First-principles data

| compound | symmetry | method | result |
|---|---|---|---|
| Sc₄P₃S | Pm3̄m, #221 | r2SCAN meta-GGA | mean atomic volume 18 Å³/atom |
| K₃Er₃SnS₈ | R3̄m, #166 | r²SCAN+rVV10 | principal EFG component V_zz at the K site -2.26 ×10²¹ V/m²; EFG asymmetry parameter η at the K site 0.31; magnitude of C_Q(K) 3.29 MHz; position of the highest-frequency peak in the potassium NQR spectrum 1.67 MHz; principal EFG component V_zz at the Sn site -0.84 ×10²¹ V/m²; EFG asymmetry parameter η at the Sn site 0.00 |